First-principles data

crystal; symmetry; method; lowest optical phonon at the zone centre (negative if imaginary) [cm⁻¹]
Cd2HfO4; Pbam; r2SCAN; 63.06